First-principles data

When Zn$_\text{Fe}$ in FeIr$_{4}$ (space group No. 12) (sublattice concentration 1/6) is calculated with DFT (r2SCAN), the mean density of states in a window of roughly ±0.4 eV centred on E$_{F}$ is 0.759 states/eV per atom, the spin polarization near E$_{F}$ is 1.12 %, the net spin magnetic moment per cell is 3.42 Bohr magnetons and the maximum spin magnetic moment on a single atom is 3.230 Bohr magnetons.
We ran DFT (r2SCAN) on Sn$_\text{Sb}$ in La$_{5}$Ni$_{2}$Sb (space group No. 69) (sublattice concentration 1/4) and found that its mean density of states in a window of roughly ±0.4 eV centred on E$_{F}$ is 1.100 states/eV per atom.
When Mo$_{2}$S$_{5}$Se$_{3}$Ta$_{2}$ (space group No. 156) is calculated with r2SCAN+rVV10, the mean density of states in a window of roughly ±0.4 eV centred on E$_{F}$ is 0.350 states/eV per atom.
When Pd$_\text{Ag}$ (next to 10 Ag and 2 Ni) in Ag$_{8}$Ni (space group No. 139) (sublattice concentration 1/24) is calculated with DFT (r2SCAN), the mean density of states in a window of roughly ±0.4 eV centred on E$_{F}$ is 0.471 states/eV per atom.
We ran DFT (r2SCAN) on a neutral Hf vacancy (site 1 of 2) in Hf2ZrN2 (space group R3m) (35-atom cell) (remark: doubtful: the average over energy may be far from the value at the Fermi level itself, and can even change the other way) and found that its mean density of states in a window of roughly ±0.4 eV centred on E$_{F}$ is 0.515 states/eV per atom.
When C$_{5}$HfNb$_{2}$Ti$_{2}$ (space group No. 160) is calculated with DFT-PBEsol, the mean density of states in a window of roughly ±0.4 eV centred on E$_{F}$ is 0.277 states/eV per atom.
We ran BEEF-vdW on Pb substituting for Pd in Ba6PdN (space group C2/m) (25% Pb) and found that its mean density of states in a window of roughly ±0.4 eV centred on E$_{F}$ is 1.076 states/eV per atom.
We ran r2SCAN+D3(BJ) on P$_\text{C}$ in trigonal dititanium carbide (space group No. 166) (sublattice concentration 1/12) and found that its mean density of states in a window of roughly ±0.4 eV centred on E$_{F}$ is 0.647 states/eV per atom.
When In$_{4}$RuY$_{5}$ (space group No. 123) is calculated with DFT-PBEsol, the mean density of states in a window of roughly ±0.4 eV centred on E$_{F}$ is 0.605 states/eV per atom.
When a neutral N interstitial in Sr3PtSn3 (space group P-1) (28-atom cell) is calculated with vdW-DF2, the mean density of states in a window of roughly ±0.4 eV centred on E$_{F}$ is 0.460 states/eV per atom.
We ran HSE06+D3(BJ) on MoS$_{6}$Se$_{2}$Ta$_{3}$ (space group No. 44) and found that its mean density of states in a window of roughly ±0.4 eV centred on E$_{F}$ is 0.402 states/eV per atom.
When Ge$_\text{Se}$ in cadmium(II) selenide (space group No. 225) (sublattice concentration 1/16) is calculated with DFT-PBEsol (remark: doubtful: the average over energy may be far from the value at the Fermi level itself, and can even change the other way), the mean density of states in a window of roughly ±0.4 eV centred on E$_{F}$ is 0.299 states/eV per atom.